When the (110) surface of Heusler Co2FeSn [Fm-3m] is calculated with r2SCAN, the specific surface energy is 1.72 J/m^2.

We ran r2SCAN on the (2-10) surface of Ba17MnCr12S36 [P1] and found that its specific surface energy is 0.57 J/m^2.

We ran r2SCAN on the (21-1) eta′-Cu6Sn5 surface and found that its specific surface energy is 0.89 J/m^2.

When the (111) Fe9 O24 Ti7 surface [P1] is calculated with r2SCAN+U (remark: may be polar), the specific surface energy is 0.97 J/m^2.

We ran r2SCAN+rVV10 on the (210) surface of Fe2IrGa [F-43m] and found that its specific surface energy is 2.46 J/m^2.

We ran r2SCAN on the (10-14) Nb1 Ni1 surface [R-3m] and found that its specific surface energy is 2.61 J/m^2.

When the (10-10) Al3 Cu1 Er3 Sn2 surface [P-62m] is calculated with r2SCAN, the specific surface energy is 1.03 J/m^2.

When the (210) Ca1 Li1 Sb1 surface [Pnma] is calculated with r2SCAN+rVV10, the specific surface energy is 0.78 J/m^2.

We ran r2SCAN+D4 on the (0001) As2 Bi4 Se3 surface [P-3m1] and found that its specific surface energy is 0.13 J/m^2.

When the (01-12) Ag1 Li3 Sn1 surface [R3m] is calculated with r2SCAN+rVV10, the specific surface energy is 0.77 J/m^2.

When the (110) Ge1 Pb1 S2 surface [Pmc2_1] is calculated with r2SCAN+rVV10, the specific surface energy is 0.44 J/m^2.

When the (111) double perovskite Ca2MgTeO6 surface is calculated with r2SCAN+rVV10, the specific surface energy is 1.75 J/m^2.

When the (111) surface of CrCoPt2 [P4/mmm] is calculated with r2SCAN, the specific surface energy is 1.86 J/m^2.

We ran r2SCAN+rVV10 on the (10-12) surface of NiAs-type ZrTe [P63/mmc] and found that its specific surface energy is 1.01 J/m^2.

We ran r2SCAN on the (10-11) zinc gallate surface [R-3] and found that its specific surface energy is 1.30 J/m^2.

We ran r2SCAN+rVV10 on the (110) Ag2 Hg1 Pb1 S2 Se2 surface [C2] and found that its specific surface energy is 0.38 J/m^2.

We ran r2SCAN on the (101) Hf1 Ni1 Si2 surface [P4/nmm] (spin polarization neglected) and found that its specific surface energy is 1.90 J/m^2.

When the (110) pyrochlore lutetium stannate surface is calculated with r2SCAN+rVV10, the specific surface energy is 2.26 J/m^2.

We ran r2SCAN on the (211) Mg1 Si23 surface [Pm-3n] and found that its specific surface energy is 1.03 J/m^2.

We ran r2SCAN on the (100) Nb1 O6 Ru1 Sr2 surface [P2_1/c] (remark: perhaps lowered by a distortion) and found that its specific surface energy is 1.43 J/m^2.

We ran r2SCAN+rVV10 on the (101) surface of S2O5F2 [P-421c] and found that its specific surface energy is 0.13 J/m^2.

We ran r2SCAN+rVV10 on the (21-31) Eu1 Zn5 surface [P6/mmm] and found that its specific surface energy is 1.32 J/m^2.

When the (111) surface of LiPd6Pb [Fm-3m] is calculated with r2SCAN, the specific surface energy is 1.13 J/m^2.

We ran r2SCAN+rVV10 on the (22-3) Ag1 In1 Se1 Te1 surface [Cc] and found that its specific surface energy is 0.45 J/m^2.